Computed values

Calculations on TiPdSi2 in P2_1/m with r2SCAN (remark: doubtful: the average over energy may be far from the value at the Fermi level itself, and can even change the other way) yield a density of states within about 0.4 eV of the Fermi energy of 0.367 states/eV per atom. With LDA, we obtain for a 2D slab of BP (boron phosphide) an ionization energy of 5.3 eV. Calculations on a neutral vacancy on the Zn sublattice (VZn) in cubic Laves phase HfZn2 (24 atoms per supercell) with r2SCAN yield an average nearest-neighbor outward relaxation at the defect site of -0.059 Å and a maximum host-atom displacement of 0.062 Å. Calculations on the (100) surface of SnCd2Te3 in I4/mmm (4.4 Å film) with LDA (remark: doubtful: it includes the strain energy of another functional's geometry) yield a surface formation energy of 0.3 J/m2. With PBE+D3, we obtain for a Ge-on-Al substitution (GeAl) (site 1 of 3) in Al2O3 (alumina) in R-3 (25% Ge doping) (remark: doubtful: the moment doesn't fit the electron count, so bands are partly filled on this k-mesh) a net μ_spin per cell of 0.861 Bohr magnetons and a largest single-site spin moment (m_max) of 0.209 Bohr magnetons. With PBEsol, we obtain for Hg5S4Se in I-4m2 a formation energy per atom of -0.2 eV per atom. Calculations on a N-on-C substitution (NC) (site 5 of 5) in Al4HfZrC5 in Cm (1/15 substitution) with rev-vdW-DF2 yield a density of states within about 0.4 eV of the Fermi energy of 0.127 states/eV per atom. With PBE, we obtain for the (001) Ta4InTe4Se4 surface in F-43m (16.8 Å thick film) a density of states within about 0.2 eV of the Fermi energy of 0.464 states/eV per atom. With LDA, we obtain for the (100) CaFeCoP2 surface in I-4m2 (3.8 Å thick film) (remark: doubtful) a density of states within about 0.2 eV of the Fermi energy of 0.938 states/eV per atom. With LDA, we obtain for the (110) C11b Cr2Al surface (10.3 Å thick film) (remark: doubtful) a density of states within about 0.2 eV of the Fermi energy of 0.844 states/eV per atom. Calculations on Ti2ZrNbGe2Si6 in C222 with PBEsol yield a density of states within about 0.4 eV of the Fermi energy of 0.293 states/eV per atom and an enthalpy of mixing ΔH_mix from the C222 end members TiNbGeSi3 and TiZrGeSi3 of -3.283 meV atom⁻¹. Calculations on the (100) surface of tetragonal Fe2As in P4/nmm (5.5 Å film) with r2SCAN+rVV10 yield a density of states within about 0.2 eV of the Fermi energy of 0.489 states/eV per atom, a spin polarization ratio near the Fermi energy of -31.31 % and a largest single-site spin moment (m_max) of 2.859 Bohr magnetons. With LDA, we obtain for a 2D slab of HfSSe in P3m1 (layer number N = 1) (remark: doubtful) an ionization energy of 5.9 eV. Calculations on the (0001) SnGe surface in R-3m (slab thickness 7.1 Å, H-passivated) with PBE+D3(BJ) yield an electron affinity (EA) of 4.4 eV. Calculations on the (110) surface of HgTe in F-43m (9.4 Å film) with HSE06 yield an electron affinity (EA) of 4.2 eV. Experiment gives HgTe (F-43m) an electron affinity of 5.5 eV. With PBE, we obtain for a Mo-on-Zr substitution (MoZr) in Hf3ZrN4 in Pm-3m (1/4 substitution) a cell parameter a of 4.542 Å, an average distance from the dopant site to its 6 nearest neighbors of 2.277 Å and a relative change in volume per atom of -1.051 %.